{"compound": "As2CaGa2(11-20)", "space_group": "R-3m", "system": "film thickness 8.1 Å", "method": "hybrid DFT (HSE06)", "E_vac − E_VBM [eV]": 3.93}
{"compound": "GeSc2SeTe3", "space_group": "Imm2", "system": "neutral Te vacancy (site 1 of 3), 35-atom cell", "method": "DFT-PBEsol", "average outward breathing displacement of the defect's nearest neighbours [angstrom]": -0.599, "maximum displacement of a host atom from its unrelaxed position [angstrom]": 2.025}
{"compound": "Co6Fe4MnNi4Pd", "space_group": "Fmmm", "method": "DFT-PBEsol", "crystal density [g/cm^3]": 9.158, "average nearest-neighbor distance [angstrom]": 2.448, "a-axis length [angstrom]": 6.956, "b [angstrom]": 7.085, "length of lattice vector c [angstrom]": 14.32, "avg. distance from Mn to its 12 NNs [angstrom]": 2.528}
{"compound": "Li3Al2GaO6", "space_group": "C2/m", "method": "HSE06@PBE", "calculated direct band gap [eV]": 7.250}
{"compound": "Ti2CN", "space_group": "P4/mmm", "system": "Sn substituting for Ti (next to 2 C and 4 N), 1 in 16", "method": "DFT-PBE", "a-axis length [angstrom]": 3.056, "length of lattice vector c [angstrom]": 4.309, "average distance from the dopant site to its 6 nearest neighbors [angstrom]": 2.203, "volumetric strain based on volume per atom [%]": 2.174}
{"compound": "rhombohedral AlBiO3", "method": "DFT-PBEsol", "E_f [eV per atom]": -2.16}
{"compound": "AlCuTi2", "space_group": "P4/mmm", "system": "Pb at the Al position (Pb_Al), 12.5% Pb doping", "method": "DFT-PBEsol", "density of states N(E) averaged over approximately E_F ± 0.4 eV [states/eV per atom]": 1.002}
{"compound": "As3MoTaW", "space_group": "Pm", "method": "DFT-PBE", "density of states N(E) averaged over approximately E_F ± 0.4 eV [states/eV per atom]": 0.486}
{"compound": "stishovite (silicon dioxide)", "space_group": "P42/mnm", "system": "neutral missing Si atom (v_Si), simulation box of 48 atoms", "method": "rev-vdW-DF2", "remark": "doubtful: the moment doesn't fit the electron count, so bands are partly filled on this k-mesh", "total magnetization of the cell [Bohr magnetons]": 2.939, "maximum spin magnetic moment on a single atom [Bohr magnetons]": 0.335}
{"compound": "HgTe2Zn", "space_group": "P-4m2", "method": "MACE-MPA-0 (machine-learned potential)", "volume [Å3/atom]": 33.3}
{"compound": "CoFe2Ni", "space_group": "Cmcm", "method": "DFT (r2SCAN)", "magnetic moment [μB/atom]": 2.09}
{"compound": "Pb5SSe4", "space_group": "Immm", "method": "DFT (r2SCAN)", "a-axis length [angstrom]": 4.338, "b [angstrom]": 6.143, "length of lattice vector c [angstrom]": 21.70}
{"compound": "Ni3PdRu4Si4", "space_group": "Pm", "system": "neutral missing Ru atom (v_Ru) (site 1 of 4), simulation box of 24 atoms", "method": "DFT (r2SCAN)", "density of states N(E) averaged over approximately E_F ± 0.4 eV [states/eV per atom]": 0.653}
{"compound": "zinc blende GeSi(110)", "system": "H-terminated 9.8 Å slab", "method": "DFT (LDA)", "E_vac − E_VBM [eV]": 4.63}
{"compound": "Mo", "space_group": "Im-3m", "system": "Fe substituting for Mo, 12.5% Fe", "method": "revPBE", "density of states N(E) averaged over approximately E_F ± 0.4 eV [states/eV per atom]": 0.763, "electron spin polarization in an energy window around E_F [%]": 8.60, "total magnetization of the cell [Bohr magnetons]": 2.135, "maximum spin magnetic moment on a single atom [Bohr magnetons]": 2.266}
{"compound": "Hf3ZrN4", "space_group": "Pmmm", "system": "neutral Hf vacancy (site 1 of 2), 32-atom cell, from the pure elements", "method": "PET-OMAD-S (machine-learned potential)", "E_form [eV]": 2.55}
{"compound": "AuPdTi2", "space_group": "Pmm2", "system": "Ga at the Au position (Ga_Au), 25% Ga doping", "method": "DFT-PBEsol", "a-axis length [angstrom]": 2.748, "b [angstrom]": 4.601, "length of lattice vector c [angstrom]": 4.888, "average distance from the dopant site to its 12 nearest neighbors [angstrom]": 2.771, "volumetric strain based on volume per atom [%]": -1.055}
{"compound": "PtPdSe4", "space_group": "P21/c", "method": "DFT-PBEsol", "shortest interatomic distance [angstrom]": 2.400}
{"compound": "Al2GaSb3(11-20)", "space_group": "P3m1", "system": "film thickness 8.7 Å", "method": "DFT (r2SCAN)", "remark": "doubtful: it includes the strain energy of another functional's geometry", "surface energy σ [J/m²]": 0.61}
{"compound": "HgS2Sn", "space_group": "R3m", "system": "isolated sheet, 1 layer thick", "method": "rev-vdW-DF2", "average nearest-neighbor distance [angstrom]": 2.568, "thickness t measured between outermost atomic centres [angstrom]": 4.972, "a-axis length [angstrom]": 4.109}
{"compound": "CGa2S(11-20)", "space_group": "R3m", "system": "film thickness 7.0 Å", "method": "PW91", "E_vac − E_VBM [eV]": 5.25}
{"compound": "Cd4HgS5", "space_group": "I-4m2", "method": "DFT-PBE", "Debye temperature from elastic constants [K]": 205.5}
{"compound": "Hf3S5Se", "space_group": "R3", "system": "isolated sheet, 1 layer thick", "method": "PET-OMat-S+D3(BJ) (machine-learned potential)", "energy of cleavage [J/m²]": 0.40}
{"compound": "SnO", "space_group": "Pmn21", "system": "sheet, 3 layers", "measured": "SnO (P4/nmm): ionisation energy = 4.65 eV (film, p-type, measured in air, photoelectron spectroscopy in air)", "method": "PBE+D3(BJ)", "E_vac − E_VBM [eV]": 4.96}
{"compound": "CuO2Sn", "space_group": "P4mm", "system": "isolated sheet, 3-layer", "method": "PBE+D3", "energy of cleavage [J/m²]": 0.50}
{"compound": "Y3In2N5", "space_group": "R-3m", "method": "DFT (r2SCAN)", "calculated energy gap [eV]": 1.86}
{"compound": "HPSr2", "space_group": "P3m1", "method": "DFT-PBEsol", "volume [Å3/atom]": 28.6}
{"compound": "PbSi2", "space_group": "P-6m2", "method": "rSCAN", "density of states N(E) averaged over approximately E_F ± 0.4 eV [states/eV per atom]": 0.161}
{"compound": "Pb2SeTe", "system": "isolated sheet", "method": "DFT-PBE", "EA [eV]": 3.43}
{"compound": "Sn2Si3Ge5", "space_group": "R3m", "method": "SevenNet-l3i5 (machine-learned potential)", "Hill shear modulus [GPa]": 27.26, "polycrystalline Young's modulus (Hill) [GPa]": 71.74, "elastic stiffness c11 [GPa]": 104.3, "elastic stiffness c12 [GPa]": 48.65, "elastic stiffness c13 [GPa]": 43.40, "elastic stiffness c33 [GPa]": 105.2}
{"compound": "La2O2Se (lanthanum oxyselenide)", "space_group": "P-3m1", "system": "(11-20) slab, film thickness 8.1 Å", "method": "PBE+D3(BJ)", "remark": "doubtful: it includes the strain energy of another functional's geometry", "surface energy σ [J/m²]": 1.09}
{"compound": "BiSb (bismuth antimonide)", "space_group": "R3m", "system": "(11-20) slab, film thickness 4.4 Å", "method": "PET-MAD-S 1.6+D3(BJ) (machine-learned potential)", "surface energy σ [J/m²]": 0.38}